Computed values

compound  system  method  remark  ΔE$_{B}$(Ga 1s, initial state) with respect to the pristine-film Ga average [eV]  initial-state chemical shift of the Ga 1s XPS binding energy from the same atom's defect-free value [eV]
InGaZnO$_{4}$ with an amorphous structure  Ga atom (bonded to 4 O; 3.10 Å from the defect) at an O vacancy (charge +2; the missing O was bonded to 1 In, 1 Ga and 1 Zn; nearest metals In at 1.7 Å, Zn at 2.1 Å, Zn at 3.0 Å, Ga at 3.1 Å and Ga at 3.4 Å)  r2SCAN meta-GGA  not checked against measurements; a learned potential made the glass; includes a lasting rearrangement of the glass; without the cell's charged background, about 0.2 eV higher per unit of positive charge; with the core hole its sign may differ  0.33  0.24